Calculated properties

With r2SCAN+D3(BJ)-ATM, we obtain for Cs$_2$Rb$_2$Li$_2$BiSb (Pm) a conduction-band effective mass of 0.19 m₀.
Calculations on Gd3RbK2S6 (C2/m) with r2SCAN meta-GGA (remark: doubtful) yield a conduction-band effective mass of 0.55 m₀.
With DFT (PBEsol), we obtain for K$_3$Na$_3$SbAs$_2$H$_3$ (R3) a conduction-band effective mass of 0.20 m₀.
With SOGGA, we obtain for Na$_5$PS (P4/mmm) a conduction-band effective mass of 0.13 m₀.
Calculations on Ga$_4$SeS$_3$Te$_2$ (Cm) with r2SCAN meta-GGA (remark: doubtful) yield a conduction-band effective mass of 0.42 m₀.
Calculations on CdZn3Se2STe (Cm) with r2SCAN meta-GGA yield a conduction-band effective mass of 0.13 m₀.
Calculations on AlGeSe (R-3m) with rev-vdW-DF2 yield a conduction-band effective mass of 0.10 m₀.
Calculations on BeZn$_3$Cd$_2$S$_4$Se$_2$ (P1) with r2SCAN meta-GGA yield a conduction-band effective mass of 0.19 m₀.
Calculations on ZnAlBiTe (R3m) with DFT-LDA (remark: doubtful: the gap is so narrow that the bands may be inverted) yield a conduction-band effective mass of 0.02 m₀.
With r2SCAN+rVV10, we obtain for MgZnSe2 (R3m) a conduction-band effective mass of 0.15 m₀.
With r2SCAN meta-GGA, we obtain for BaSrO4 (Cmmm) a conduction-band effective mass of 0.59 m₀.
Calculations on Al$_6$As$_5$Sb (P-4m2) with r2SCAN meta-GGA (remark: doubtful) yield a conduction-band effective mass of 0.30 m₀.
Calculations on disodium tellurite (P321) with r2SCAN+D3(BJ) yield a conduction-band effective mass of 1.07 m₀.
With r2SCAN meta-GGA, we obtain for Ag$_2$B$_2$SeS$_3$ (P1) a conduction-band effective mass of 0.76 m₀.
With BEEF-vdW, we obtain for BaAu$_2$HfSe$_3$S (P1) a conduction-band effective mass of 0.73 m₀.
With r2SCAN meta-GGA, we obtain for Sr$_2$CdS$_3$ (Immm) a conduction-band effective mass of 0.29 m₀.
With AM05, we obtain for Ba$_2$CaSrNb$_2$O$_9$ (P-3m1) a conduction-band effective mass of 0.92 m₀.
Calculations on Be$_2$CdHgTe$_4$ (I-4) with r2SCAN meta-GGA (remark: doubtful) yield a conduction-band effective mass of 0.19 m₀.
With DFT (PBEsol), we obtain for BaSrAuAs (F-43m) a conduction-band effective mass of 0.12 m₀.
With SOGGA11, we obtain for KLi$_2$VO$_4$ (I-42m) (remark: doubtful: it relaxed to a cell whose proportions differ from the given one's by over 8%) a conduction-band effective mass of 8.08 m₀.
With r2SCAN meta-GGA, we obtain for scandium orthoaluminate (R-3) a conduction-band effective mass of 2.63 m₀.
Calculations on Sc$_2$AlGaN$_4$ (R3m) with vdW-DF3-opt1 yield a conduction-band effective mass of 0.38 m₀.
With DFT (PBEsol), we obtain for Zn$_5$SSe$_2$Te$_2$ (R3m) a conduction-band effective mass of 0.09 m₀.
Calculations on KTaF6 (Fm-3m) with DFT (PBEsol) (remark: doubtful) yield a conduction-band effective mass of 7.33 m₀.